- RhPd₂Cu₅ (space group I4/mmm), (100) slab, 9.5 Å thick film: HSE density of states within about 0.2 eV of the Fermi energy 0.401 states/eV per atom
- AgZnPS₂O₂ (space group C2): GGA-PBEsol hole effective mass (harmonic mean over directions) 0.941 m₀, G_VRH 16.54 GPa, isotropic Young's modulus in the Voigt–Reuss–Hill (VRH) scheme 44.14 GPa, highest zone-center phonon frequency of the computed cell 1003 cm^-1, energy relative to the composition-weighted average of AgZnPO₄ and AgZnPS₄ in their I-4 forms 10.12 meV/atom, Hill-averaged Poisson ratio 0.334
- ZrV₂B₂ (space group I4/mmm), Ta on the vanadium site (Ta(V)), 1 out of 10: GGA-PBEsol substitution energy E_sub 0.7 eV
- LiCo₂Si (space group Fm-3m): GGA-PBEsol lattice constant a 5.404 Å, D_calc 6.436 g cm⁻³, mean distance to the closest neighbouring atom 2.340 Å, mean Li–neighbor distance (8 nearest neighbors) 2.340 Å
- cesium strontium fluoride (space group P4/mbm): vdW-DF2 computed largest energy gap near the Fermi level 6.309 eV, computed highest occupied to lowest unoccupied eigenvalue gap 6.309 eV
- RhPt2ZnO6 (space group Cmmm): r2SCAN+D3(BJ) density of states within about 0.4 eV of the Fermi energy 0.206 states/eV per atom, spin polarization ratio near the Fermi energy -54.01 %, largest local spin magnetic moment μ_spin 0.313 μB
- Ba₆NO₃F₂ (space group C2/m), (010) slab, 5.9 Å thick film: GGA-PBEsol computed band-gap energy 0.0 eV
- TaNb2Ge2 (space group P4/mbm), (100) surface, 3.4 Å film: HSEsol density of states within about 0.2 eV of the Fermi energy 0.683 states/eV per atom
- Na₂NiVF₇ (space group Imma), neutral vanadium-site vacancy (v(V)), 44-atom host supercell: r2SCAN+rVV10 (remark: not the ground state) M_tot per cell 11 μB, largest local spin magnetic moment μ_spin 1.669 μB
- Co₂PdNi (space group I-4m2), (100) slab, 3.6 Å thick film: BLYP (remark: doubtful) spin polarization ratio near the Fermi energy -75.33 %
- orthorhombic YFeO3 (space group Pnma), (100) surface, 11.1 Å film: r²SCAN density of states within about 0.2 eV of the Fermi energy 0.252 states/eV per atom, spin polarization ratio near the Fermi energy -28.22 %, largest local spin magnetic moment μ_spin 3.633 μB
- Zr₂S₃ (space group C2/m), (010) slab, 16.1 Å thick film: GGA-PBEsol computed band-gap energy 0.0 eV